(101̄0) InPt₄Sc₃ surface [R3̄m, rhombohedral], slab thickness = 5.3 Å by DFT (PBEsol) => surface energy 1.45 J/m²
(010) InCsBr₃ surface [P1̄, triclinic], slab thickness = 15.0 Å by DFT (PBEsol) => surface energy 0.11 J/m²
(110) SnIn₂S surface [I4̄2d, tetragonal], slab thickness = 4.4 Å by hybrid DFT (HSE06) => electron affinity 3.45 eV
cubic yttrium oxide [Ia3̄, cubic], substitutional vanadium impurity at the Y site (site 1 of 2), 1 in every 16 substituted by MVS => net spin moment of the cell 2 μB, largest spin moment on one atom 1.793 μB